[PBEsol+D3(BJ)] tetragonal PbSnCs2F6 [P4/mmm] (remark: doubtful: it includes the strain energy of another functional's geometry): energy of mixing ΔE_mix (reference states: CsPbF3 and CsSnF3, both in space group Pm-3m) = -0.002 meV per atom
[DFT-PBEsol] Cs4Sn3PbF12 [Im-3m] (remark: doubtful: the cell and its end members may not have kept one structure): energy of mixing ΔE_mix (reference states: CsPbF3 and CsSnF3, both in space group Pm-3m) = -0.146 meV per atom